Calculated properties

Compound, System, Functional, Effective coordination number of O, Mean bond length of O [Å]
polar orthorhombic (Pca21) Hf0.5Zr0.5O2 with Mg on 6.25% of the cation sites and compensating vacancies on 3.12% of the O sites, "(111) film, equibiaxial strain -2%, one SQS realization, cell contents Hf15Zr15Mg2O62", r2SCAN+rVV10, 3.4, 2.117
"layered hexagonal ZnO alloyed with Li and Al (16.7% and 16.7% of the cation sublattice, respectively), flat layers imposed", "fully relaxed Zn32Li8Al8O48 supercell, one special quasi-random structure", r2SCAN+rVV10, 4.2, 1.970